Calculated properties

When a neutral Ga vacancy in ordered Ga$_{0.5}$Al$_{0.5}$P [No. 160] (28-atom cell, chemical potentials of the pure elements) is calculated with r2SCAN (remark: doubtful: it includes the strain energy of another functional's geometry), the formation energy is 4.97 eV. When a Si substitutional on Al in Ti$_{4}$InAlC$_{2}$ [No. 187] (substitution level 1/4) is calculated with PBE+rVV10L (remark: doubtful: it includes the strain energy of another functional's geometry), the substitution energy E$_{sub}$ is -0.45 eV. We ran PBE on Pd$_{6}$SiGe$_{2}$ [No. 174] (remark: doubtful: it includes the strain energy of another functional's geometry) and found that its mixing energy relative to Pd$_{2}$Ge and Pd$_{2}$Si in the P31m structure is 5.586 meV atom⁻¹. When the PtNiSi$_{2}$(110) surface [No. 99] (film 9.2 angstroms in thickness) is calculated with MACE-MPA-0 (machine-learned potential), the specific surface energy is 0.91 J m-2. When a (001)-cut slab of CaO (calcia) (approx. thickness 14 Å, Sr instead of the outermost Ca) is calculated with PBEsol, the EA is 0.97 eV. We ran r²SCAN+rVV10 on the ZrRuNiSi$_{2}$(100) surface [No. 119] (film 3.8 angstroms in thickness) and found that its workfunction is 4.47 eV. When a Cl substitutional on O (site 3 of 4) in LaAgHf$_{2}$O$_{6}$ [No. 31] (substitution level 1/24) is calculated with r²SCAN+D3(BJ)-ATM (remark: doubtful: it includes the strain energy of another functional's geometry), the substitution energy E$_{sub}$ is 4.72 eV. When TiW$_{4}$ [No. 12] is calculated with PBEsol, the cell volume per atom is 15.6 Å^3/atom. When RhCo$_{2}$Ni [No. 25] is calculated with PBEsol, the net spin moment is 1.23 Bohr magnetons per atom. When the (010) surface of YScInN3 [Imm2] (9.5 Å film) is calculated with PBE, the average distance from each atom to its closest neighbor is 2.279 Å, the slab thickness d between the centres of the outermost atoms is 7.136 Å and the smallest interatomic separation is 2.198 Å. When ordered Ta$_{0.4}$Nb$_{0.6}$N [No. 5] is calculated with PET-OMat-S (machine-learned potential), the bulk modulus B$_{0}$ is 330 GPa. When a 2D slab of ZnPS$_{3}$ [No. 12] (2 monolayers) is calculated with r²SCAN+D3(BJ), the reciprocal of the direction-averaged inverse hole effective mass is 0.489 m_e. When the AuCdSn$_{8}$(010) surface [No. 21] (film 17.7 angstroms in thickness) is calculated with LDA (remark: doubtful: it includes the strain energy of another functional's geometry), the specific surface energy is 0.60 J m-2. We ran PBEsol on a neutral Pb vacancy in Sn$_{3}$PbTe$_{4}$ [No. 221] (calculated in a cell of 32 atoms) and found that its calculated energy of the lowest unoccupied state relative to the highest occupied state is 0.000 eV. When a neutral Hf-on-Zr antisite in ZrHfCN [R3m] (28-atom cell, from the pure elements) is calculated with MACE-MPA-0 (machine-learned potential), the formation energy is -0.23 eV. When the Si$_{2}$GeN$_{4}$(010) surface [No. 11] (film 4.4 angstroms in thickness) is calculated with PBEsol, the specific surface energy is 2.74 J m-2. When CoCu [No. 59] is calculated with MEAM (force field), the min. optical phonon freq. at Γ (imag. as negative) is 127.2 cm^-1. When a neutral Ge-on-Si antisite (site 2 of 2) in SnSi2Ge3 [P3m1] (24-atom cell, from the pure elements) is calculated with PET-MAD-S 1.6 (machine-learned potential), the formation energy is -0.09 eV. We ran PBE on the rock-salt indium mononitride(001) surface [No. 225] (film 11.8 angstroms in thickness) and found that its specific surface energy is 0.75 J m-2. When the NiCuSb$_{2}$(10-10) surface [No. 164] (film 10.5 angstroms in thickness) is calculated with PBEsol, the workfunction is 4.49 eV. We ran LDA on a neutral As vacancy in As$_{2}$Si$_{3}$O$_{9}$ [No. 176] (calculated in a cell of 28 atoms) and found that its M$_{tot}$ per cell is 3 μB and its highest spin magnetic moment among all atomic sites is 0.885 μB. When a neutral In vacancy (11-fold site) in RbAu$_{4}$In$_{6}$ [No. 187] (calculated in a cell of 33 atoms) is calculated with r2SCAN, the average outward displacement of the defect's nearest neighbors is -0.055 Å and the maximum atomic displacement in the host lattice is 0.191 Å. When the ordered ZnSe$_{0.5}$Te$_{0.5}$(11-20) surface [No. 156] (film 8.3 angstroms in thickness) is calculated with LDA (remark: doubtful: it includes the strain energy of another functional's geometry), the specific surface energy is 0.44 J m-2. We ran PBE on the PtCu$_{2}$(100) surface [No. 139] (film 4.1 angstroms in thickness) and found that its workfunction is 4.88 eV. When the antifluorite dipotassium sulfide(111) surface (film 12.7 angstroms in thickness) is calculated with PBEsol, the EA is 1.10 eV. When ordered Sc$_{0.5}$Al$_{0.5}$N [No. 5] is calculated with PBE, the G$_{VRH}$ is 152.0 GPa and the Young's modulus E in the Hill approximation is 369.0 GPa. When the PdNiSi$_{2}$(001) surface [No. 11] (film 5.9 angstroms in thickness) is calculated with MACE-MPA-0 (machine-learned potential), the specific surface energy is 1.49 J m-2. We ran r2SCAN on Ru3Ni [Cmc21] and found that its N(E) within ~0.2 eV of E$_{F}$ is 1.036 states/eV per atom. When the Cd$_{2}$ZnS$_{2}$Se(100) surface [No. 119] (film 8.1 angstroms in thickness) is calculated with PBE+D3 (remark: doubtful: it includes the strain energy of another functional's geometry), the specific surface energy is 0.52 J m-2. We ran LDA on ThTiB$_{4}$ [No. 65] and found that its N(E) within ~0.4 eV of E$_{F}$ is 0.335 states/eV per atom. When the (001) surface of orthorhombic TiNiSi [Pnma] (7.0 Å film) is calculated with r2SCAN, the workfunction is 3.93 eV. When VMoCo$_{4}$ [No. 12] is calculated with revPBE, the ΔH$_{f}$ is 0.01 eV per atom.